DFT results

Task: estimate the RPBE//rev-vdW-DF2 result for the reaction Ru(cymene)(chd)* → Ru(cyclo[CH2CHCHCHCHCH])(cymene)* + H* on Ru(0001) precovered with 5.0 H per nm² (1.59 nm² cell, chd: 1,3-cyclohexadiene, cymene: p-cymene) (remark: the search may have missed a lower arrangement of the layer; any barrier to entering the layer is left out).
Answer: apparent activation energy relative to the gas-phase reactant 1.30 eV